We ran AM05 on BaO2 (space group C2/m) (on the lattice of SrO2) and found that its theoretical E_gap is 1.86 eV.
In the lab, unstrained Ni3Mn (ordered fcc, Pm-3m) shows a band gap of 0 eV (metallic, no gap). When L12 Ni3Mn (space group Pm-3m) (+2% uniaxial strain along [110]) is calculated with TPSS, the theoretical E_gap is 0.00 eV.